Simulation summary

r²SCAN run on low-density amorphous structure of InGaZnO4 at 5.53 grams per cubic centimetre, O atom (bonded to 3 In; to 4 In without the defect; 3.21 Å from the defect) at an O vacancy (charge 0; the missing O was bonded to 2 In and 2 Zn; nearest metals In at 1.6 Å, In at 1.9 Å, Zn at 2.4 Å, Zn at 3.1 Å and Ga at 3.6 Å) (remark: not checked against measurements; a learned potential made the glass; with the core hole its sign may differ) finished: initial-state O 1s binding-energy shift (relative to its element's mean in the defect-free film) = -0.59 eV, initial-state O 1s binding-energy shift (relative to the same atom without the defect) = -0.14 eV